Computed values

Task: estimate the r2SCAN + T-matrix and Boltzmann transport result for the C interstitial (C(i)) in monoclinic HfO2 (charge q = 0, n_def = 1×10²⁰ cm⁻³) (remark: this method missed its lab check; the host's anharmonic force constants fit less well than usual; its structure depends on the supercell's size).
Answer: defect contribution to the mean phonon scattering rate at 1.5 THz 2.3 ns⁻¹, defect contribution to the mean phonon scattering rate at 2 THz 6.6 ns⁻¹, defect contribution to the mean phonon scattering rate at 3 THz 41 ns⁻¹, defect contribution to the mean phonon scattering rate at 4 THz 65 ns⁻¹, defect contribution to the mean phonon scattering rate at 6 THz 97 ns⁻¹ and defect contribution to the mean phonon scattering rate at 8 THz 110 ns⁻¹

Q: What does r2SCAN+rVV10 give for the band of the Hf-O stretch of O bonded to Hf and In (mixed with the motion of the slab's own bonds; one mode per cell) at the reacting site after the step Hf-O-H* + InMe3 → Hf-O-InMe2* + CH4 (earlier: HfCl4 binds at O-H and loses Cl as HCl, then H2O replaces the grafted group's Cl with OH, releasing HCl (three times)) on hydroxylated α-cristobalite SiO2(101) (single silanols, 4.9 OH/nm²) (lateral cell size 1.6 nm²) (remark: the product may have lower forms; less sure, as it couples to atoms that were held)?
A: The band composition (share of the assigned motion) is 42 %.

Task: estimate the r2SCAN+rVV10 result for a wurtzite AlN(0001) thin-film capacitor with its top and bottom Pt(111) electrodes shorted together (8 cation planes thick, fcc Pt strained to fit the film, single domain, with 1/3 F added for each outermost cation at its top interface, polarized away from the top interface) (remark: not checked against measurements).
Answer: mean cation–anion relative polar displacement along the plane normal in the bulk 0.59 Å

Q: What does ωB97M-V//ωB97X-D3(BJ) give for the gas-phase protolysis WH2Cp2 + CH3SH → WH2(CH3S)Cp + CpH?
A: The Eckart κ(T) for the highest transition state at T = 100 °C is 1, the Eckart κ(T) for the highest transition state at T = 200 °C is 1, the Eckart κ(T) for the highest transition state at T = 300 °C is 1 and the Eckart κ(T) for the highest transition state at T = 400 °C is 1.

Q: What does r2SCAN+rVV10 give for pristine rutile GeO2(110) after adsorption of 3.7 HF/nm² (lateral cell area of 1.07 nm²) (remark: sensitive to the slab's thickness)?
A: The q_H from Bader charge analysis, averaged over added H with 1 O in the first coordination shell is 0.65 e and the average H–O bond length of added H bonded to 1 O is 0.982 Å.

Q: What does HISS give for the O–Al complex (O(i)–Al(Ga)) in monoclinic ZnGaInO4 (P2/m, No. 10) (ordered-cation model, N↑ − N↓ equivalent to 0 μB at q = +2 and 1 μB at q = +1) (remark: one vibration describes it poorly; the carrier changes its orbital on the way; such barriers missed their lab check, and real ones can be far lower)?
A: The classical h⁺ capture barrier (CCD curve crossing, q_initial = +1) is 1.25 eV.

Q: What does r2SCAN+rVV10 give for [(CH3)3Si]2NH adsorbed on clean Al(111) (undissociated, 0.91 molecules/nm²) (remark: this method missed its lab check)?
A: The adsorption energy (negative if bound) is -0.53 eV.

Q: What does ωB97M-V//r2SCAN+rVV10 with a CCSD(T) cluster correction give for the reaction Ge2H6(g) + H* → GeH3* + GeH4(g) (exchange with a surface group; the molecule's Ge atom gives one of its own H atoms to the leaving group, and takes the surface's) at a surface Sn atom next to Ge on H-terminated Ge(001)-(2×1) (2.56 nm² slab cell) (remark: not checked against measurements; the path's product lies well above the lowest)?
A: The overall reaction energy, from separated reactants to separated products is 0.84 eV, the energy of the adsorbed products relative to the separated reactants, before desorption is 0.61 eV and the E_des (product) is 0.22 eV.

Q: What does PBE0-D3(BJ)//ωB97X-D3(BJ) give for the pre-reactive complex for the protonolysis reaction Mo(OH)3F3 + H2O → Mo(OH)4F2 + HF in the gas phase (singlet state) (remark: not checked against measurements)?
A: The ΔH_298 with respect to the isolated reactants is -48.7 kJ mol⁻¹.

Task: estimate the r2SCAN result for a pair made of vanadium incorporated on the Si sublattice and a C antisite on the Si site in 4H-SiC (4H polytype, charge +1, Cs symmetry, local vibrational mode: the 2nd highest of 6 found about its light atoms, mostly of atoms other than the defect's C, in a phonon gap) (remark: the defect has a further local mode, which wasn't calculated).
Answer: modal kinetic energy fraction (one C at 1.66 Å from the defect C) 0.32, E_kin(atom)/E_kin(mode) for C at 1.67 Å from the defect's C (higher ratio of 2 such atoms) 0.21, proportion of the vibrational mode's kinetic energy localised on the carbon of the defect 0.10, mode KE fraction on one nearby C 0.03 and mode KE fraction on a C neighbor at 1.67 Å from the defect C (lower value of 2 such neighbors) 0.02

Task: estimate the r2SCAN+rVV10 result for the reaction O-H* + AlMe2(OiPr) → O-AlMe(OiPr)* + CH4 (first ligand exchange) on hydroxylated m-ZrO2(-111) (4.5 bridging OH nm⁻²) (periodic cell with a 1.33 nm² cross section) (remark: not checked against measurements; includes a rearrangement of the surface).
Answer: adsorption energy prior to reaction (negative values indicate binding) -3.21 eV

Q: What does HSE06-D3(BJ)//r2SCAN+rVV10 give for the reaction O-H* + O-Al(acac)2* → (O)2Al(acac)* + Hacac (later ligand exchange; following O-H* + Al(acac)3 → O-Al(acac)2* + Hacac; the grafted Al is bonded to one O and two OH of the surface) on hydroxylated α-Al2O3(0001), with 15.3 bridging OH per nm² (periodic cell with a 1.37 nm² cross section) (remark: r2SCAN+rVV10 missed its lab check on barriers; the path ends above the lowest product, and the step's own rise may be far lower)?
A: The overall ΔE‡ including the desorption step (greatest rise from any state to any that follows it) is 1.83 eV.

Task: estimate the r2SCAN result for vanadium incorporated on the Y sublattice in C-type Y2O3 (charge +2, on the Y site with 6 O at 2.25 to 2.33 Å, atom: Y with 6 O at 2.21 to 2.54 Å, 4.0 Å from the defect).
Answer: QTAIM atomic charge of Y in the ground state 2.20 e and change in Y Bader charge relative to the perfect crystal 0.00 e

Q: What does RPBE give for Mn substituting for Si at the coincidence interface of C54 TiSi2(001) with Ru(0001) (one solute atom per 0.79 nm², matched at 1:3 surface cells, rotated by 29.9°, Ru strained by 2% and 1.4%, with a the shortest axis and c the longest) (remark: the same calculation in r2SCAN missed its lab check; an idealized interface, with no sites tried inside the Ru; the conductor would break within itself first)?
A: The Rice-Wang ΔW_sep per solute, solute retained on the cleaved TiSi2 surface (< 0 embrittling) is -0.79 eV.

Task: estimate the r2SCAN on HSE06 geometries result for Zr incorporated on the Mg sublattice (Zr(Mg)) in MgO (charge +1, spin 1/2, about D4h symmetry, nucleus: O with 1 Zr at 2.10 Å and 5 Mg at 2.13 to 2.17 Å, 2.1 Å from the atom with the most spin, mean of 2 alike).
Answer: eQV_zz/h at the ¹⁷O nucleus 1.08 MHz and integrated spin magnetization in the atom's Voronoi volume 0.002 electrons

Task: estimate the HSE06 on r2SCAN geometries result for an O atom (bonded to 3 Ga; 3.48 Å from the defect) at interstitial H (charge -1; as a hydroxyl; nearest metals Ga at 2.4 Å, Ga at 2.5 Å, Ga at 2.7 Å, Ga at 3.3 Å and Ga at 3.3 Å) in amorphous Ga2O3 (a-Ga2O3) (remark: such values missed their lab check; a learned potential made the glass; metals trap two of the electrons; includes a lasting rearrangement of the glass).
Answer: electric quadrupole coupling constant C_Q of the O-17 nucleus 5.02 MHz

Q: What does HSE06 on r2SCAN+rVV10 geometries give for the ML HfSe2/ML Al2Se3 vdW heterostructure (Al2Se3 in the polar α-In2Se3 phase) (1×1 HfSe2 on the octahedral side of a 1×1 polar layer, the latter strained to match with its dipole pointing away from the interface) (remark: not checked against measurements)?
A: The valence band discontinuity (Ev of HfSe2 minus Ev of the polar layer) is 1.045 eV, the EV − E_vac for HfSe2 (E_vac taken beneath the polar layer) is -4.127 eV and the HfSe2 CB edge vs. vacuum below the polar layer is -2.883 eV.

Q: What does rev-vdW-DF2 give for Cp adsorbed on Si-terminated TaSi2(10-12) precovered with 15.7 Si per nm² (simulation cell of 1.53 nm² in the surface plane) (remark: the layer has a lower arrangement that the search missed; the layer is metastable)?
A: The q_ads (Bader) is -1.69 e, the work-function difference between the surface with and without the adsorbate is -0.39 eV and the highest unscaled harmonic adsorbate frequency ω_max is 3107 1/cm.

Q: What does PBEsol give for interstitial Fe (Fe(i)) diffusion in c-BN (path: the lowest for long-range travel, charge 0) (remark: a rival form or path lies close; not checked against measurements)?
A: The lowest principal component of the activation elastic dipole tensor, transition state minus the orientation average of the ground state (positive if the crystal expands) is -22.1 eV, the middle principal value of the elastic dipole difference between the transition state and the orientational average of the ground state, positive for expansion is 8.8 eV and the ΔP_max, largest principal elastic dipole of the transition state after subtracting the orientation-averaged ground-state dipole (positive for dilatation of the crystal) is 21.2 eV.

Q: What does r2SCAN+rVV10//rev-vdW-DF2 give for the reaction HfHCpN* → HfH(Cp)* + N* on Hf/N-terminated HfN(100) (remark: this method puts whole depositions too far uphill)?
A: The reaction energy relative to isolated adsorbed species, without coadsorbate interactions is 2.46 eV.

Q: What does PBEsol on r2SCAN geometries give for W on Ni's site in NiSi2 (Fm-3m) (rich limits set by the pure elements or spontaneous vacancies, ignoring other compounds) (remark: not checked against measurements)?
A: The solution energy of W under Ni-rich conditions, relative to bulk W is 2.20 eV and the solution energy of W under Si-rich conditions, relative to bulk W is 0.84 eV.

Q: What does harmonic transition-state theory on rev-vdW-DF2 give for the reaction Mo(cyclo[C(CH2)CHCHCHCHCH])(PhMe)* → Mo(PhMe)* + cyclo[C(CH2)CHCHCHCHCH]* on Mo(110) (remark: this method missed its lab check on barriers; an adsorbate's ring lies on the surface, and has nearly left its metal)?
A: The log10 of the forward rate constant in s⁻¹ at 200 °C is 7.1, the log10 of the forward rate constant in s⁻¹ at 300 °C is 8.2, the log10 of the forward rate constant in s⁻¹ at 400 °C is 9.0 and the log10 of the site-normalized backward rate constant in s⁻¹ at unit coverages, 300 °C is 3.3.

Q: What does PBEsol on HSE06 geometries give for the vanadium interstitial in Ge (at the measured lattice, charge +1, spin 2, about Td symmetry, nucleus: Ge with 4 Ge at 2.43 to 2.45 Å, 5.01 Å from the atom with the most spin, mean of 4 alike) (remark: not a gapped ground state in this method; the isotropic part lacks core polarization)?
A: The ⁷³Ge Fermi contact hyperfine interaction is -5.66 MHz and the ⁷³Ge axial hyperfine parameter b (defined by A∥ = a + 2b) is -0.16 MHz.

Task: estimate the B3LYP-D4/C-PCM result for the second transition state in the aqueous cleavage of the Si-N bond of Si(OSiH3)(NH2)2-NHSiH3 (a cluster model of silicon oxynitride) by F⁻ with NH4⁺ (3 further explicit waters, etchant at 1 mol/L, its parts already together, associative path; at this point: H transfer).
Answer: internuclear distance of the scissile Si–N bond to the leaving group 1.828 Å and magnitude of the imaginary vibrational frequency 1087 1/cm

Q: What does HSE06 give for B on Si's site next to F on O's site in HfSiO4 (I41/amd) (charge -1, spin 1/2, about Cs symmetry, nucleus: Hf with 7 O at 2.09 to 2.32 Å and 1 F at 2.18 Å, 3.39 Å from the atom with the most spin) (remark: this charge is never the stable one; the isotropic part lacks core polarization)?
A: The isotropic hyperfine coupling constant of ¹⁷⁷Hf is 28.9 MHz and the dipolar ¹⁷⁷Hf hyperfine coupling constant T (A∥ = a_iso + 2T) is 1.31 MHz.

Task: estimate the r2SCAN+rVV10 result for the non-polar Pbcn phase of Hf0.5Zr0.5O2 with 6.25% of the cations replaced by Ba and 12.5% by Ta (fully relaxed, single Hf13Zr13Ta4Ba2O64 SQS).
Answer: Ba effective coordination number 7.1, average bond distance of Ba to its bonded neighbors 2.573 Å, O effective coordination number 2.7 and average bond distance of O to its bonded neighbors 2.078 Å

Q: What does HSE06 on r2SCAN geometries give for an O atom (bonded to 3 In and 1 Zn; 3.64 Å from the defect) at an O vacancy holding one H (charge +1; as H on metal; the missing O was bonded to 3 In; nearest metals In at 2.0 Å, In at 2.3 Å, In at 2.3 Å, Zn at 3.0 Å and In at 3.4 Å) in amorphous In-Zn mixed oxide with a molar In-to-Zn ratio of 5:1 (remark: such values missed their lab check; a learned potential made the glass)?
A: The electric quadrupole coupling constant C_Q of the O-17 nucleus is 2.62 MHz.

Q: What does LC-ωPBE-D3(BJ)/SMD//B3LYP-D4 give for the aqueous cleavage of the Nb-O bond of NbO(OH)2-ONbO(OH)2 (a cluster model of Nb2O5) by HF (3 further explicit waters, etchant at 1 mol/L, a path on which the metal first binds the new group) (remark: this method missed its lab check; includes the metal's uptake of water; the metal may hold too few waters; forms with a further bridge, which can be much lower, were left out)?
A: The free energy of the pre-reaction complex with respect to the isolated reactants at 25 °C is -22.8 kJ mol⁻¹, the Gibbs energy of activation for TS1 measured from the separated reactants (Nb-F formation and H transfer, 25 °C) is -9.6 kJ mol⁻¹, the Gibbs free energy of the intermediate (bond intact, new non-water ligand on the metal) relative to the separated reactants at 25 °C is -59.6 kJ mol⁻¹, the ΔG of TS2 vs. separated reactants (Nb–O cleavage, 25 °C) is -26.2 kJ mol⁻¹ and the Gibbs free energy of the product complex relative to the separated reactants at 25 °C is -37.4 kJ mol⁻¹.

Q: What does transition-state theory on RPBE//r2SCAN+rVV10 give for the reaction InCH3(g) + H* → InH(CH3)* (insertion in a surface bond) at a surface N atom on H-covered AlN(000-1) (θ(H) = 3/4 of atop sites, 1.00 nm² surface cell) (remark: not checked against measurements)?
A: The log10 of the barrier-crossing rate in s⁻¹ per vacant site from the gas phase at 1100 °C and 1 Torr is -1.4, the log10 of the barrier-crossing rate in s⁻¹ per vacant site from the gas phase at 1350 °C and 1 Torr is -0.7 and the log10 of the barrier-crossing rate in s⁻¹ per vacant site from the gas phase at 1600 °C and 1 Torr is -0.1.

Q: What does transition-state theory on rev-vdW-DF2//r2SCAN+rVV10 give for the reaction NH3 → NH2* + H* (dissociative adsorption) on bare Cu(111) surface (0.88 nm² slab cell) (remark: r2SCAN+rVV10 missed its lab check on barriers)?
A: The log10 r (r in s⁻¹ per free site), from the gas phase at 1 Torr and 100 °C is -8.5, the log10 r (r in s⁻¹ per free site), from the gas phase at 1 Torr and 200 °C is -6.1, the log10 r (r in s⁻¹ per free site), from the gas phase at 1 Torr and 300 °C is -4.6, the log10 r (r in s⁻¹ per free site), from the gas phase at 1 Torr and 400 °C is -3.4, the log10[k(100 °C)/s⁻¹], starting from the adsorbed state is -6.7 and the log10[k(200 °C)/s⁻¹], starting from the adsorbed state is -2.7.

Q: What does PBEsol on HSE06 geometries give for the Pt interstitial (Pt(i)) in GaN (charge +3, spin 1/2, about C1 symmetry, nucleus: Ga with 4 N at 1.89 to 1.99 Å and 1 Ga at 2.73 Å, 3.94 Å from the atom with the most spin) (remark: this charge is never the stable one; the isotropic part lacks core polarization)?
A: The gallium-69 contact hyperfine constant is 27.2 MHz and the axial hyperfine coupling constant b of ⁶⁹Ga (with A∥ = a + 2b) is 7.83 MHz.

Q: What does LDA on r2SCAN+rVV10 geometries give for a ferroelectric o-phase (Pca21) Hf0.5Zr0.5O2 (001) layer between two grounded Mo (110) contacts (8 cation planes thick, ordered alloy, bcc Mo strained to fit the film, abrupt single-domain model, polarization counted from cubic fluorite, with W in place of the metal of the electrode's first plane at its top interface, at the bottom electrode) (remark: the same calculation in r2SCAN+rVV10 missed its lab check; includes any change in the interface's bonding)?
A: The ΔΦB for electrons (P away from electrode − P toward electrode) is -0.04 eV.